Calculated properties

compound & symmetry & system & method & remark & substitutional energy [eV] \\
\hline
Ba2MgRuO6 & Fm-3m & Mn substituting for Ru, 1 in 4 & HSE06 & not the ground state & -0.05 \\
Pt$_{5}$Se$_{6}$Te$_{4}$ & P-1 & $\mathrm{P_{Se}}$ center (site 2 of 3), 1 out of 12 & r2SCAN+rVV10 & doubtful: it includes the strain energy of another functional's geometry & 0.35 \\
PtRh$_{2}$YB & P2/m & $\mathrm{Hf_{Y}}$ center, 1 out of 6 & r²SCAN & - & 0.80 \\
Ir3PtCu4 & C2/m & Au substituting for Cu (next to 6 Cu and 6 Ir), 1 in 16 & PBEsol & - & 0.19 \\
cubic antiperovskite SnBa$_{3}$O & - & $\mathrm{P_{O}}$ center, 1 out of 8 & HSE06 & doubtful & 4.46 \\
Cu2O & Pn-3m & Na substituting for Cu, 1 in 16 & LDA & doubtful: it includes the strain energy of another functional's geometry & -1.33 \\
Ga$_{2}$MoTi$_{3}$ & P4/mmm & $\mathrm{Al_{Ga}}$ center, 1 out of 8 & r2SCAN+SOC & - & 0.20 \\
Pb$_{3}$MgS$_{4}$ & C2/m & $\mathrm{Sb_{Mg}}$ center, 1 out of 6 & r²SCAN & doubtful & 3.33 \\
L12 SnPt$_{3}$ & Pm-3m & $\mathrm{Ti_{Sn}}$ center, 1 out of 8 & PBEsol & - & -1.94 \\
Ga5AlN4As2 & Cm & P substituting for N (site 2 of 4), 1 in 12 & SOGGA11 & - & -0.85 \\
Pt$_{2}$IrBa$_{6}$ & R-3 & $\mathrm{Y_{Ba}}$ center, 1 out of 24 & HSE06 & - & -0.21 \\
PdCoLaSb$_{2}$ & Cmme & $\mathrm{Mn_{Co}}$ center, 1 out of 6 & PET-OMat-S (machine-learned potential) & - & 0.64 \\